Simulation summary

coherently strained Nb film on bare TaC(100) / rev-vdW-DF2 (remark: the same calculation in r2SCAN+rVV10 missed its lab check on wetting; the program warned about an electronic state) / cohesive energy per atom of the first monolayer on the substrate, including film–substrate bonding, vs. free atoms (positive = bound) 6.85 eV
OH-terminated amorphous SiO2 (4.1 OH nm⁻²), reaction Mo(CO)6 → Mo(CO)5* + CO at a full inhibitor layer of butyltrihydroxysilane (bound by Si(nBu)(OH)3 + H* → SiC4H11O2* + H2O; 2.8 per nm²), 1.45 nm² supercell / rev-vdW-DF2//r2SCAN+rVV10 (remark: not checked against measurements; from a constrained structure, not a true saddle; one patch of a glass that a learned potential made; the slab has a lower form) / transition-state energy relative to the separated reactants 1.43 eV / energy barrier with respect to the adsorbed state 2.01 eV / ΔETS, inhibited minus uninhibited surface, each at its best site 0.91 eV
asymmetric 61.9° grain boundary (1 -5 5)/(-7 -1 1) (Σ17) in L12 Al3Li / LAK + Landauer transport (remark: the same calculation in r2SCAN missed its lab check on pure metals' clean boundaries) / RA 0.919 fΩ m² / mean electron reflection probability 45.5 % / Landauer conductance per unit cross-sectional area 0.4953 ×10¹⁵ S/m²
pair of neutral Ta and Ir atoms in vacuum, in the lowest electronic state located / scalar-relativistic r2SCAN / highest occupied one-electron energy level at an internuclear separation of 1 Å -4.44 eV / highest occupied one-electron energy level at an internuclear separation of 1.1 Å -4.27 eV / highest occupied one-electron energy level at an internuclear separation of 1.2 Å -4.23 eV / highest occupied one-electron energy level at an internuclear separation of 1.3 Å -3.97 eV / highest occupied one-electron energy level at an internuclear separation of 1.4 Å -3.85 eV / highest occupied one-electron energy level at an internuclear separation of 1.5 Å -3.91 eV